gaseous FeF(CO), name: carbonylfluoroiron | PBE0-D3(BJ)//ωB97X-D3(BJ) (remark: not checked against measurements; not a one-electron transition, so may not be a spectrum's first strong band) | ionization energy without geometry relaxation 8.85 eV
Ni(ads) on NiSi(111), mixed Ni–Si termination, slab area 1.16 × 10⁻¹⁴ cm² per cell | optB88-vdW//rev-vdW-DF2 (remark: not checked against measurements; the surface itself rearranges; at best metastable in rev-vdW-DF2; may be far too high, as forms that rebuild the surface were set aside) | adsorbate formation energy averaged over the layer, 18.1 nm⁻², taking Ni(s) as the zero of energy for Ni -0.01 eV | adsorbate formation energy averaged over the layer, 23.3 nm⁻², taking Ni(s) as the zero of energy for Ni 0.06 eV
diamond cubic Si in Fd-3m, In on a lattice site, charge state -1, free-carrier scattering neglected | HSE06 (partly with r2SCAN force constants) + T-matrix and Boltzmann transport (remark: the same calculation in r2SCAN missed its lab check on dopants that give free carriers) | defect concentration at which κ_latt(300 K) is 10% below its defect-free value 2.8e+18 cm^-3 | defect concentration at which κ_latt(300 K) is 50% below its defect-free value 6.9e+19 cm^-3
Zn-substituted GaAs (F-43m, 1.56% Zn occupancy on the Ga site, 3.4×10²⁰ cm⁻³), periodic dopants in the neutral charge state, lattice vectors of the r2SCAN-relaxed undoped host, spin-orbit effects omitted | TASK on r2SCAN geometries (remark: not checked against measurements) | VBM energy of the doped crystal relative to the pristine VBM, after alignment at the host cores 0.054 eV | fraction of spectral weight preserved at the valence band edge 97 % | fraction of the valence band edge state on zinc 1.4 % | doping-induced conduction band edge shift (aligned at the host cores) 0.031 eV | unfolded spectral weight of the conduction band minimum 98 % | CBM weight on Zn 0.2 %
the intermediate in the aqueous cleavage of the Si-O bond of Si(OH)3-OSiH3 (a cluster model of SiO2) by OH⁻, 2 further explicit waters, etchant at 1 mol/L, associative path; at this point: adduct | B3LYP-D4/C-PCM | distance between the central Si and the leaving O 1.775 Å
silver molybdenum sulfide AgMo6S8 in R-3, r2SCAN-relaxed structure | LAK + Boltzmann transport with a constant mean free path (remark: not checked against measurements) | orbital contribution to the transverse MR ratio (3-axis avg., B·λ = 100 T·nm) 2.4 % | orbital contribution to the transverse MR ratio (3-axis avg., B·λ = 1000 T·nm) 47 % | orbital magnetoresistance with field parallel to current (average of three axes, B times mean free path = 100 T nm) 1.5 % | orbital magnetoresistance with field parallel to current (average of three axes, B times mean free path = 1000 T nm) 27 %
aqueous conversion of [Mg(C6H5O7)(H2O)3]⁻ (octahedral, singlet, ligand bound by 1 alcohol OH and 2 carboxyl O, protonated at coordinated alcohol O) to [Mg(C6H5O7)(H2O)4]⁻ (octahedral, singlet, ligand bound by 1 alcohol OH and 1 carboxyl O, protonated at coordinated alcohol O), balanced by liquid water; ligand, in any protonation state: citrate | ωB97M-V/SMD//B3LYP-D4 with no outer waters (remark: not checked against measurements) | ΔG° at 25 °C 23.1 kJ/mol
Y-doped wurtzite AlN with Y on 4.17% of cation sites, zero pressure, one Al46Y2N48 SQS | hybrid DFT (HSE06) | static k value perpendicular to the c-axis at fixed strain 8.06 | static dielectric constant parallel to c at constant strain, ε∥^S 9.62
aqueous cleavage of the Si-O bond of Si(OH)3-OSi(OH)3 (a cluster model of SiO2) by water (helped by acetic acid), 3 added explicit waters, c(etchant) = 1 mol/L, along the associative path | B3LYP-D4/C-PCM (remark: this method missed its lab check) | G(top) − G(bottom) at 25 °C for the two points that set the ωB97M-V barrier 75.2 kJ/mol
imidazole adsorbed on bare Mo(110), coverage 0.89 per nm², intact | rev-vdW-DF2 | shortest bond length between an C atom of the adsorbate and an Mo atom of the surface 2.15 Å
the reaction SiClN(C(CH3)(NCH3))(CH3)* → Me-amd* + SiCl* on Sc/Si-terminated ScSi(010) (axes c < a < b), Me-amd: N,N'-dimethylacetamidinate | rev-vdW-DF2 (remark: not checked against measurements; the program warned about an electronic state; a bond is so stretched that an adsorbate may be little more than its pieces) | reaction energy for separately adsorbed reactants and products -1.05 eV
hydroxylated (001) surface of monoclinic HfO2 with 7.6 bridging OH groups per nm², surface O atom (bonded to H and 2 Hf, and to Hf of the adsorbate; 0.1 Å above the adsorbate-free surface's top heavy atom) beside the adsorbed product of the step O-H* + HfCl4 → O-HfCl3* + HCl, adsorbate coverage of 0.95 per nm² | PBEsol ΔSCF on r2SCAN+rVV10 geometries (remark: its lab check passed, but had no case like this; the product may have lower forms) | O 1s core ionization energy (relative to the vacuum level of the surface with no adsorbate, calibrated using one experimental peak) 537.45 eV | O 1s relative binding energy (substrate line set to zero) 2.05 eV